Simulation summary

[LDA] Ga3Al2BAs6 [P3m1]: K0 = 82 GPa
[HSE06] BaPt2Zn2 [I4/mmm]: K0 = 84 GPa